Computed values

crystal  case  method  remark  C_Q(¹⁷O) [MHz]
low-density a-InGaZnO₄ (ρ = 4.75 g/cm³)  O atom (bonded to 1 In and 2 Zn; 3.53 Å from the defect) at an O vacancy holding one H (charge -1; as H on metal; the missing O was bonded to 1 In, 1 Ga and 1 Zn; nearest metals In at 1.7 Å, Zn at 1.8 Å, Ga at 2.3 Å, In at 3.7 Å and In at 4.2 Å)  HSE06 on r²SCAN geometries  such values missed their lab check; a learned potential made the glass; metals trap two of the electrons, and in HSE06 such forms are almost never as stable as charge +1; the sign means little, as η is near 1  5.37